Computed values

formula; case; theory; remark; initial-state energy (molecule next to the bond) referenced to the free gas and the bare glass [eV]
amorphous SiOCN (hydrogen content 11 at.%, cell composition Si40O40N18C10H14); reaction Si-O + H2S → Si-SH + H-O of one molecule with one Si-O bond, attack on one representative Si center with 2 O, 1 N and 1 C neighbors, breaking its 1.66 Å bond to the O that bridges 2 Si at 120°; r2SCAN on r2SCAN+rVV10 geometries; "not checked against measurements; the glass is a bond-switching model"; 0.37